First-principles data

* TaW3Se7Te (space group P3m1, No. 156), neutral tungsten vacancy (site 3 of 3), 48-atom host supercell, chemical potentials taken from the elemental phases: r2SCAN (remark: doubtful: it includes the strain energy of another functional's geometry) defect formation enthalpy ΔHf 4.88 eV
* InGa3N3As (space group Cm, No. 8), (010)-oriented surface, t_film = 5.2 Å: optB88-vdW (remark: doubtful: it includes the strain energy of another functional's geometry) surface energy 0.80 J m⁻²
* AlSiTe (space group C2/m): rev-vdW-DF2 calculated energy gap 0.87 eV
* YGe3 (space group Cmcm), (110) surface, 7.8 Å film: HSE06 calculated energy gap 0.00 eV
* ScAg8 (space group I4/mmm), (100) surface, 8.6 Å film: optB88-vdW (remark: doubtful) electronic DOS in a window of about ±0.2 eV centered on the Fermi energy 0.559 states/eV per atom
* Mg2SeTe (space group R-3m, No. 166), (11-20)-oriented surface, t_film = 6.0 Å: HISS calculated minimum vertical band gap 0.922 eV
* CsCl-type RhIn, germanium replacing indium, 1-in-16 replacement: r2SCAN energy of substitution 0.68 eV
* MoFe2Pt3 (space group P4/mmm, No. 123): OFR2 (remark: doubtful: it includes the strain energy of another functional's geometry) formation enthalpy -0.25 eV/atom
* Cs2NbCl4I2 (space group I4/mmm, No. 139), (100)-oriented surface, t_film = 7.7 Å: PBEsol electronic DOS in a window of about ±0.2 eV centered on the Fermi energy 1.212 states/eV per atom
* SrPbZr3O8 (space group Cm, No. 8): vdW-DF3-opt1 average electron effective mass 1.73 m_0
* Rb2Ni3S4 (space group Fmmm), (110) surface, 7.5 Å film: r2SCAN+rVV10 magnetic moment 0.15 Bohr magnetons per atom
* rubidium aluminate (RbAlO2) (space group I-42d, No. 122), (110)-oriented surface, t_film = 11.9 Å: HSE12s calculated minimum vertical band gap 4.566 eV
* VZnPt7 (space group Imm2, No. 44): MACE-MPA-0 (machine-learned potential) formation enthalpy -0.35 eV/atom
* PtPdAuBi (space group F-43m, No. 216), neutral palladium vacancy, 32-atom host supercell, chemical potentials taken from the elemental phases: PBEsol defect formation enthalpy ΔHf 0.28 eV
* Cr2Te2BrI (space group Pmm2), sheet, 1 layer: rVV10 (remark: doubtful) E_vac − EF 5.66 eV
* Ba3SrRh4Co4Sn8 (space group I4mm): r2SCAN calculated energy gap 0.00 eV
* Rh2Sn (space group Pnma), (110) surface, 5.0 Å film: HSE06 calculated energy gap 0.00 eV
* Ba2CdSb2 (space group Cmc21, No. 36): LDA hole eff. mass (directional harmonic avg.) 0.178 m_0
* RbSrCl3 (space group Pnma), (001) surface, 11.4 Å film: HISS ionization potential (IP) 8.22 eV
* TaNbC2 (space group R3m, No. 160), phosphorus replacing carbon (site 3 of 8), dopant: P, 4.17%: r2SCAN+SOC electronic DOS in a window of about ±0.4 eV centered on the Fermi energy 0.331 states/eV per atom
* CsCl-type PdAl, nickel replacing palladium, 1-in-16 replacement: optB86b-vdW electronic DOS in a window of about ±0.4 eV centered on the Fermi energy 0.342 states/eV per atom
* L12 VPt3: r2SCAN+D3(BJ)-ATM electronic DOS in a window of about ±0.4 eV centered on the Fermi energy 0.880 states/eV per atom, spin polarization around the Fermi energy 56.55 %, maximum local spin moment 1.755 μB [experimental value: VPt3 (phase not stated): ordered moment 1 μB (for V, 1.7 K, atomically ordered)]
* TiRhP (space group P31m, No. 157), arsenic replacing phosphorus (next to 6 Rh and 3 Ti), 1-in-9 replacement: r2SCAN electronic DOS in a window of about ±0.4 eV centered on the Fermi energy 0.606 states/eV per atom
* Ta2Se3 (space group P21/m, No. 11), (110)-oriented surface, t_film = 5.9 Å: GAM electron affinity (EA) 4.06 eV